Computed values

Ag3Cu2 [I4/mmm], Au_{Cu} defect, 1 in 10; MACE-MPA-0 (machine-learned potential); substitutional energy: -0.27 eV